Simulation summary

Task: estimate the RPBE result for the (001) facet of cerium manganese silicide (Ce3Mn4Si4) [Immm].
Answer: RPBE adsorption energy of O -2.48 eV, RPBE adsorption energy of N -1.79 eV and DFT-RPBE ΔΔE_ads(N − O) 0.692 eV

Task: estimate the RPBE result for the (110) surface of MnGe [P213].
Answer: RPBE adsorption energy of O 0.045 eV

Q: What does RPBE give for the (31-1) facet of zirconium niobium carbide (Zr2Nb2C3) [C2/m]?
A: The RPBE adsorption energy of O is -2.07 eV.

Q: What does RPBE give for the (101) facet of La-Zn-Bi compound La4Zn3Bi8 [I-42m]?
A: The RPBE adsorption energy of O is -0.89 eV.

Q: What does RPBE give for the (31-1) facet of hafnium titanium nitride (Hf2Ti2N3) [C2/m]?
A: The RPBE adsorption energy of O is -2.162 eV.

Q: What does RPBE give for the (100) facet of bismuth palladium sulfide (BiPdS) [P2_13]?
A: The RPBE adsorption energy of O is 1.84 eV, the CO adsorption energy (RPBE) is -0.35 eV and the RPBE adsorption energy of O relative to that of CO is 2.18 eV.

Q: What does RPBE give for the (10-10) surface of ThFe5 [P6/mmm]?
A: The RPBE adsorption energy of O is -2.473 eV.

Q: What does RPBE give for full-Heusler Co2FeGe(110)?
A: The RPBE adsorption energy of O is 0.03 eV.

Task: estimate the RPBE result for the (100) surface of A15 Mo3Al [Pm-3n].
Answer: RPBE adsorption energy of O -1.46 eV, RPBE adsorption energy of C 1.40 eV and DFT-RPBE ΔΔE_ads(C − O) 2.86 eV

Task: estimate the RPBE result for the (001) surface of TiTa3B4 [Pmm2].
Answer: RPBE adsorption energy of O -2.03 eV

Q: What does RPBE give for the (001) facet of calcium nickel nitride (CaNiN) [P4_2/mmc]?
A: The RPBE adsorption energy of O is 0.59 eV, the CO adsorption energy (RPBE) is -1.07 eV and the RPBE adsorption energy of O relative to that of CO is 1.66 eV.

Task: estimate the RPBE result for the (100) facet of palladium arsenide (PdAs2) [Pa-3].
Answer: RPBE adsorption energy of O 1.349 eV, OOH adsorption energy (RPBE) 3.64 eV and RPBE adsorption energy of O relative to that of OOH -2.29 eV

Q: What does RPBE give for ZrCoBC(111) [P4/nmm] (slab: large)?
A: The RPBE adsorption energy of O is -1.04 eV.

Task: estimate the RPBE result for the (001) facet of barium silicide (Ba2Si) [Pnma].
Answer: RPBE adsorption energy of O -1.50 eV

Task: estimate the RPBE result for the (110) surface of Co2MnSn [Fm-3m].
Answer: RPBE adsorption energy of O -0.441 eV

Task: estimate the RPBE result for the (101) surface of CaIrSn [Pnma].
Answer: RPBE adsorption energy of O -0.49 eV, RPBE adsorption energy of C 1.51 eV and DFT-RPBE ΔΔE_ads(C − O) 2.00 eV